compound  system  theory  remark  length of the new Ru-H bond in the product [Å]
Ru(chd)(CO)2*-decorated amorphous Al2O3 (7.2 OH per nm²), made by Ru(chd)(CO)3 → Ru(chd)(CO)2* + CO  reaction Ru(chd)(CO)2* + H2 → Ru(chd)(CO)(H2)* + CO, 1.11 nm² periodic slab model  r2SCAN+rVV10  one patch of a glass that a learned potential made; the slab has a lower form  1.77
amorphous TiO2 with 4.1 OH per nm², carrying the product of Ru(acac)2(CO)2 → Ru(acac)2(CO)* + CO  reaction Ru(acac)2(CO)* + H2 → RuH(acac)(CO)* + Hacac, 1.46 nm² periodic slab model  r2SCAN+rVV10  one patch of a glass that a learned potential made  1.64